Computed values

When β-Ga2O3(100) contacted by Mg2Y is calculated with r2SCAN, the interfacial energy γ is -4.70 J/m^2.

We ran r2SCAN on InAs(110) contacted by Tb and found that its interfacial energy γ is -3.41 J/m^2.

We ran r2SCAN on TiCr2 on GaN(0001) and found that its interfacial energy γ is 0.16 J/m^2.

We ran r2SCAN on β-Ga2O3(100) contacted by MgIn and found that its interfacial energy γ is -2.92 J/m^2.

When AlGaAs2(001) contacted by TaGe2 is calculated with r2SCAN, the interfacial energy γ is 1.21 J/m^2.

When Si(111) contacted by Ru2Si, with Mo segregated at the interface is calculated with r2SCAN, the interfacial energy γ is 0.19 J/m^2.

We ran r2SCAN on Ga2AsSb(110) contacted by ErGa2 and found that its interfacial energy γ is 0.59 J/m^2.

We ran r2SCAN on AlGaAs2(001) contacted by TaIr and found that its interfacial energy γ is 1.31 J/m^2.

When InP(110) contacted by HfSi2 is calculated with r2SCAN, the interfacial energy γ is -0.22 J/m^2.

When Si(110) contacted by VB is calculated with r2SCAN, the interfacial energy γ is 1.52 J/m^2.

When ZnS(001) contacted by Mo is calculated with r2SCAN, the interfacial energy γ is 1.47 J/m^2.

When CdZnTe2(110) contacted by Tb is calculated with r2SCAN, the interfacial energy γ is -1.74 J/m^2.

We ran r2SCAN on Ga2AsP(110) contacted by WSi2 and found that its interfacial energy γ is 1.90 J/m^2.

When AlN(10-10) contacted by Ni2Ga3 is calculated with r2SCAN, the interfacial energy γ is 2.36 J/m^2.

We ran r2SCAN on AlN(0001) contacted by VPt and found that its interfacial energy γ is 2.08 J/m^2.

We ran r2SCAN on GaN(0001) contacted by Pt2Ga3 and found that its interfacial energy γ is 1.44 J/m^2.